Calculated properties

crystal; symmetry; method; result
chromous hydrazine sulfate (Cr(N₂H₅)₂(SO₄)₂); P-1; r2SCAN+rVV10; "per-atom electron population of the occupied S(3p) states 1.2; centroid of the occupied S 3p PDOS (E_VBM = 0) -9.08 eV; per-atom electron population of the occupied O(2p) states 4.8; centroid of the occupied O 2p PDOS (E_VBM = 0) -5.75 eV"
V₃Cr₃B₄; Amm2; r²SCAN; "per-atom electron population of the occupied V(3d) states 3.9; centre of gravity of the occupied V 3d states with respect to the Fermi energy -2.58 eV; per-atom electron population of the occupied Cr(3d) states 5.2; centre of gravity of the occupied Cr 3d states with respect to the Fermi energy -2.81 eV; per-atom electron population of the occupied B(2p) states 2.6; centre of gravity of the occupied B 2p states with respect to the Fermi energy -4.50 eV"